Computed values

Crystal; Space group; System; Method; Result; experiment
Hf5NiSb3; P6_3/mcm, No. 193; -; DFT-r2SCAN; average volume per atom 20 Å^3/atom; -
Rb2ZrAs2; Ibam, No. 72; (010) face; DFT-r2SCAN; ionisation energy 2.6 eV; -
Ba3Ti2O7; Fmm2, No. 42; -; DFT-HSE06; average volume per atom 14 Å^3/atom; -
SnSe2; Fdd2, No. 43; -; r²SCAN+rVV10; formation energy from the elements -0.4 eV atom⁻¹; SnSe2 (P-3m1): formation enthalpy = -124.7 kJ/mol (298 K)